We ran PBEsol on HSE06 geometries on O on C's site in 3C-SiC [F-43m] (3C polytype, charge +1, spin 1/2, about Td symmetry, nucleus: C with 4 Si at 1.89 Å, 5.53 Å from the atom with the most spin, mean of 8 alike) (remark: the cell is far too small for this state) and found that its isotropic ¹³C hyperfine coupling a is 14.3 MHz, its axial ¹³C hyperfine coupling b (A∥ = a + 2b) is 0.01 MHz and its net spin on the atom (in its Voronoi cell) is 0.002 electrons.